First-principles data

HfRuSi (Pnma) by r2SCAN (remark: doubtful: the average over energy may be far from the value at the Fermi level itself, and can even change the other way) → mean density of states in a window of roughly ±0.4 eV centred on EF 0.356 states/eV per atom
Ti2VZn (Cmmm) by SG4 → mean density of states in a window of roughly ±0.4 eV centred on EF 1.390 states/eV per atom
BaSr2NbSn2O9 (P3m1) by SCAN (remark: doubtful: a missing or small moment may come from starting with too little spin, or none) → mean density of states in a window of roughly ±0.4 eV centred on EF 0.368 states/eV per atom
Ni3Pd (Fmmm) by PBEsol+SOC → mean density of states in a window of roughly ±0.4 eV centred on EF 1.529 states/eV per atom, maximum site-projected spin moment 0.698 Bohr magnetons, maximum absolute local orbital moment 0.057 Bohr magnetons
Re3S4SeTe (Cm) by HSE06+D3(BJ) → mean density of states in a window of roughly ±0.4 eV centred on EF 0.214 states/eV per atom
Nb4Rh4Sn3Sb (P-43m), -1% biaxial strain in the (111) plane by TM → mean density of states in a window of roughly ±0.4 eV centred on EF 0.858 states/eV per atom
BaSr3ZnAu (Pmm2) by PBEsol → mean density of states in a window of roughly ±0.4 eV centred on EF 1.109 states/eV per atom, largest normal-mode wavenumber at the simulation cell's Brillouin-zone center 120.0 cm^-1
SrPd2Pt2Ag (Imm2) by r2SCAN+SOC → mean density of states in a window of roughly ±0.4 eV centred on EF 0.566 states/eV per atom, E_mix (ref. SrPd4Ag and SrPt4Ag, both F-43m) -3.359 meV atom⁻¹
CaZn (P4/mmm), on the lattice of EuZn by LDA → mean density of states in a window of roughly ±0.4 eV centred on EF 0.686 states/eV per atom
Sc2Ni5RhB4 (Cmmm) by optB88-vdW → mean density of states in a window of roughly ±0.4 eV centred on EF 0.555 states/eV per atom
BaCaMg6La4 (I4/mmm) by PBEsol → mean density of states in a window of roughly ±0.4 eV centred on EF 0.981 states/eV per atom, G_VRH 18.37 GPa, Young's modulus (Voigt–Reuss–Hill average) 45.70 GPa, largest normal-mode wavenumber at the simulation cell's Brillouin-zone center 202.2 cm^-1, E_mix (ref. BaMg3La2 and CaMg3La2, both P4/mmm) 4.591 meV atom⁻¹, νH 0.244
La3N2Se (C2/m) by r2SCAN → mean density of states in a window of roughly ±0.4 eV centred on EF 0.248 states/eV per atom, largest normal-mode wavenumber at the simulation cell's Brillouin-zone center 368.5 cm^-1
CaCoAuGe2 (F222) by LDA → mean density of states in a window of roughly ±0.4 eV centred on EF 0.676 states/eV per atom, spin polarization near EF -22.88 %, maximum site-projected spin moment 0.954 Bohr magnetons
Nb3SeS8 (C2/m) by rVV10 → mean density of states in a window of roughly ±0.4 eV centred on EF 0.563 states/eV per atom, largest normal-mode wavenumber at the simulation cell's Brillouin-zone center 351.5 cm^-1
inverse perovskite Sc3AlC by TM (remark: doubtful: the average over energy may be far from the value at the Fermi level itself, and can even change the other way) → mean density of states in a window of roughly ±0.4 eV centred on EF 0.352 states/eV per atom
B1 indium monoselenide by r2SCAN → mean density of states in a window of roughly ±0.4 eV centred on EF 0.448 states/eV per atom